Simulation summary

PBEsol predicts that L11 PtCu has a theoretical E_gap of 0.00 eV.